{"formula": "rhombohedral ZnMgO2", "sg": "R-3m, No. 166", "case": "(11-20) surface, 9.1 Å slab", "xc": "PBE+D3(BJ)", "electron affinity χ [eV]": 3.79}
{"formula": "MoSi4C5", "sg": "P3m1", "case": "neutral C-on-Si antisite (site 2 of 4), 40-atom cell, from the pure elements", "xc": "DFT-LDA", "remark": "doubtful: it includes the strain energy of another functional's geometry", "energy of formation [eV]": 4.28}
{"formula": "WZ InP", "case": "(10-10) surface, 14.3 Å slab", "xc": "PET-OMat-S (machine-learned potential)", "surface energy σ [J m-2]": 0.51, "lab value": "InP (F-43m): surface energy = 0.86 J/m² ((110) face, fracture surface energy)"}
{"formula": "Ga4As3Sb", "sg": "Cm", "case": "(010) surface, 8.2 Å film", "xc": "GGA-PBEsol", "IP [eV]": 5.07}
{"formula": "NiAg3", "sg": "P4/mmm", "xc": "GGA-PBEsol", "remark": "doubtful", "near-Fermi-level density of states (DOS, window half-width ≈ 0.2 eV) [states/eV per atom]": 0.554}
{"formula": "hexagonal GaSr6N5", "sg": "P63/mcm, No. 193", "case": "oxygen replacing nitrogen (3-fold site), 1/10 substitution", "xc": "GGA-PBE", "ΔE_sub [eV]": -3.05}
{"formula": "trigonal Zn2MgO3", "sg": "P3m1, No. 156", "case": "aluminum replacing zinc (site 3 of 4), 1/12 substitution", "xc": "GGA-PBE", "a-axis lattice constant [angstrom]": 3.290, "cell parameter along the c axis [angstrom]": 15.75, "average of the 4 shortest interatomic distances from the doping site [angstrom]": 1.817, "atomic volume change ΔΩ/Ω0 [%]": -0.181}
{"formula": "orthorhombic CuCoSi2", "sg": "Pmc21, No. 26", "case": "platinum replacing cobalt, 25% Pt doping", "xc": "GGA-PBEsol", "a-axis lattice constant [angstrom]": 3.424, "b [angstrom]": 5.671, "cell parameter along the c axis [angstrom]": 5.214, "average of the 6 shortest interatomic distances from the doping site [angstrom]": 2.443, "atomic volume change ΔΩ/Ω0 [%]": 4.102}
{"formula": "ZnCdSn4O6", "sg": "Cm", "xc": "GGA-PBE", "average distance from Cd to its 4 nearest neighbors [angstrom]": 2.327, "average distance from Zn to its 4 nearest neighbors [angstrom]": 2.111}
{"formula": "MnSb", "case": "(10-10) film, about 10 Å thick, with P for the outermost Sb", "xc": "r²SCAN", "magnetic moment [Bohr magnetons per atom]": 1.77}
{"formula": "triclinic MoTe4Br", "sg": "P-1, No. 2", "xc": "DFT-LDA", "calculated minimum direct band gap [eV]": 0.818}
{"formula": "Al2NP", "sg": "P3m1", "case": "Ge substituting for P, 1 in 9", "xc": "r²SCAN", "remark": "doubtful: the moment doesn't fit the electron count, so bands are partly filled on this k-mesh", "net spin magnetisation per cell [μ_B]": 0.629, "maximum local spin moment [μ_B]": 0.142}
{"formula": "rhombohedral Cu3TeS3Cl", "sg": "R3m, No. 160", "xc": "HSE", "calculated largest eigenvalue gap in the neighborhood of the Fermi level [eV]": 1.906, "calculated occupied-unoccupied gap [eV]": 1.906}
{"formula": "monoclinic Mo4Nb3", "sg": "C2/m, No. 12", "case": "(001) surface, 21.3 Å slab", "xc": "MACE-MPA-0 (machine-learned potential)", "surface energy σ [J m-2]": 2.82}
{"formula": "orthorhombic GaCa2Sb", "sg": "Amm2, No. 38", "xc": "GGA-PBEsol", "atomic volume [A^3/atom]": 27.0}
{"formula": "tetragonal GaBaLiP2", "sg": "I-4m2, No. 119", "case": "(100) surface, 7.9 Å slab", "xc": "PBE+D3", "remark": "doubtful: the gap is so narrow that the bands may be crossed or inverted", "calculated VBM–CBM gap [eV]": 0.12}
{"formula": "MnAl12", "sg": "Im-3", "case": "Ge substituting for Al, 1 in 24", "xc": "DFT-LDA", "near-Fermi-level density of states (DOS, window half-width ≈ 0.4 eV) [states/eV per atom]": 0.306}
{"formula": "fcc Ti", "case": "(110) surface, 11.5 Å slab", "xc": "GGA-PBEsol", "near-Fermi-level density of states (DOS, window half-width ≈ 0.2 eV) [states/eV per atom]": 1.552}
{"formula": "orthorhombic HfGeTe4", "sg": "Cmc21, No. 36", "case": "neutral germanium interstitial, 36-atom host supercell, chemical potentials taken from the elemental phases", "xc": "MACE-MPA-0+D3(BJ) (machine-learned potential)", "energy of formation [eV]": 1.23}
{"formula": "Na2PS3", "sg": "C2/m", "case": "(110) surface, 16.7 Å film", "xc": "DFT-LDA", "remark": "doubtful: it includes the strain energy of another functional's geometry", "surface energy σ [J m-2]": 0.28}
{"formula": "PdTe2", "sg": "Pa-3", "case": "neutral Te vacancy, 24-atom cell", "xc": "HSE", "remark": "doubtful", "calculated occupied-unoccupied gap [eV]": 0.000}
{"formula": "trigonal GaAl5N6", "sg": "P3m1, No. 156", "case": "carbon replacing nitrogen (site 6 of 6), 1/24 substitution", "xc": "GGA-PBEsol", "remark": "doubtful: the moment doesn't fit the electron count, so bands are partly filled on this k-mesh", "calculated largest eigenvalue gap in the neighborhood of the Fermi level [eV]": 2.951, "calculated occupied-unoccupied gap [eV]": 0.000}
{"formula": "orthorhombic VOCl", "sg": "Pmmn, No. 59", "case": "two-dimensional structure, 2 ML", "xc": "r2SCAN+rVV10", "IP [eV]": 5.60}
{"formula": "rhombohedral AgCo", "sg": "R-3m, No. 166", "case": "(11-20) surface, 9.5 Å slab", "xc": "GGA-PBE", "near-Fermi-level density of states (DOS, window half-width ≈ 0.2 eV) [states/eV per atom]": 1.075, "spin polarization ratio near the Fermi energy [%]": -69.30, "maximum local spin moment [μ_B]": 1.889}